Formula, Symmetry, Method, ⟨d⟩ from the Au site to its 12 NNs [Å]
Ag5AuSn2, Pm, DFT (PBEsol), 2.951
Ag3CuAu2Sn2, Pm, DFT (PBEsol), 2.915